DFT results

## Nd-doped m-ZrO2 (P21/c), 6.25 cat% Nd, with 1.56% compensating O vacancies, coherent with the (111) plane of the polar phase at 0% biaxial strain, in its own most stable orientation, one SQS supercell (Zr30Nd2O63)
HSE06 on r²SCAN+rVV10 geometries results
remark: not checked against measurements
film energy relative to the polar orthorhombic phase (Pca2_1) film: 66.8 meV per formula unit